Simulation summary

Formula & Symmetry & Theory & Remark & d_avg (Hf site to first-shell neighbours) [Å] \\
\hline
ordered Hf2Te2.5S0.5 & C2/m & DFT (r2SCAN) & doubtful: the result may have an error that comes from the set-up or the analysis & 2.763 \\